Formula	System	Method	Remark	Quadrupole coupling C_Q of ⁶⁷Zn [MHz]	Field-gradient asymmetry η
amorphous InGaZnO4 with a low mass density of 4.75 g cm⁻³	Zn atom (bonded to 4 O; 3.81 Å from the defect) at interstitial H (charge +1; as a hydroxyl; nearest metals Zn at 2.3 Å, Zn at 2.4 Å, In at 2.6 Å, Zn at 2.7 Å and Ga at 2.9 Å)	r²SCAN	such values missed their lab check; a learned potential made the glass; the sign means little, as η is near 1	27.2	0.95